[one-shot HSE06 on r2SCAN+rVV10 orbitals and geometries] a free-standing (111) film of 6 cation layers cut from polar orthorhombic (Pca21) Hf0.5Zr0.5O2, polar axis c, Hf and Zr in alternate planes, with 1 × (OH⁻ added on the positive face and H⁺ added on the negative face), doped with 2 Gd for Hf and 1 O vacancy per 45 Å² cell, dopants in the outermost cation layer at the polarization's positive face (remark: the same calculation in r2SCAN+rVV10 missed its lab check; includes a lasting rearrangement of the host; the doped film is only metastable with the dopants in the middle): ΔE_seg with respect to the film centre (negative favours segregation) = -1.176 eV per Gd
[r2SCAN+rVV10] freestanding HfO2 membrane with (010) faces and 6 cation layers, derived from the polar oIII polymorph (Pca2_1), polar axis c, 2×1 cell, bare, doped with 2 Gd for Hf and 1 O vacancy per 53 Å² cell, dopants in the outermost cation layer at the face with the higher vacuum level before doping (remark: this method missed its lab check; includes the doped film's leaving its phase with the dopants in the middle): ΔE_seg with respect to the film centre (negative favours segregation) = 0.164 eV per Gd